Calculated properties

Compound	Case	Functional	Remark	Result
Zn at the coincidence interface of Mo(110) with TiN(001)	one solute atom per 0.84 nm², matched at 12:10 surface cells, rotated by 26.2°, TiN strained by -1.9% and -4.1%	RPBE	not checked against measurements; an idealized interface, with no sites tried inside the TiN	E<sub>seg</sub> at the most favorable segregation site, relative to a substitutional site in bulk Mo (negative if bound) -0.49 eV
Ga at the Σ13 (431)[-111] symmetric tilt grain boundary in bcc Mo	substituting for Mo 2.3 Å from the boundary plane, one solute atom per 1.01 nm²	DFT (r2SCAN)	this method missed its lab check	impurity segregation energy with respect to the substitutional position in bulk Mo (negative = attractive) -0.14 eV